First-principles data

We ran RPBE on orthorhombic Si$_3$GeO$_8$ (Immm) (remark: doubtful: it includes the strain energy of another functional's geometry) and found that its enthalpy of mixing ΔH$_{mix}$ from the P42/mnm end members GeO$_2$ and SiO$_2$ is 26.88 meV atom⁻¹.